Calculated properties

With ωB97M-V//r²SCAN+rVV10 with a CCSD(T) cluster correction, we obtain for the etch step (*O)3SiF + HF(g) + NH3(g) → (*O)2SiF2 + *OH + NH3(g) (HF breaking the Si-O back bond, with NH3 as the proton's relay) on α-cristobalite SiO2(101) with 4.9 single silanols per nm² (1.63 nm² cell) (remark: not checked against measurements; a proton is already shared or passed in the adsorbed state) a ΔE_co-ads of the two molecules prior to reaction (negative means binding) of -1.36 eV.

Calculations on the Si-Nb pair (Si(Hf)–Nb(Hf)) in baddeleyite-type hafnium oxide (net spin moment: 1 μB for charge 0, 2 μB for charge -1, metastable defect configuration for charge 0) with DD-r²SCAN (remark: the host also self-traps holes; such values missed their lab check) yield an emission FWHM at 0 K for hole capture in charge state -1 of 0.55 eV.